{"compound": "methylated amorphous SiO2 with 2.8 Si-CH3/nm² and 1.4 OH/nm² (model of SiOCH)", "system": "reaction Ru(tmm)(CO)3 → Ru(tmm)(CO)2* + CO (Ru(tmm)(CO)3 = tricarbonyl(trimethylenemethane)ruthenium) at a full inhibitor layer of tris(dimethylamino)(methyl)silane (bound by SiMe(NMe2)3 + H* → SiC5H15N2* + C2H7N; 0.7 per nm²), 10 Pa gas pressure, 1.45 nm² cell", "method": "transition-state theory on r2SCAN+rVV10", "remark": "not checked against measurements; one patch of a glass that a learned potential made; the slab may have a lower form; with estimated vibrations", "log10 of the first-order rate constant for desorption of the gaseous product in s⁻¹ at 250 °C": 12.1, "log10 γ (γ = reaction probability per collision) at 250 °C": -19.0}